DFT results

r2SCAN+rVV10 gives Ag2 Cu1 Sb1 Se4 (space group I-4, No. 82) a formation energy per atom of -0.15 eV/atom.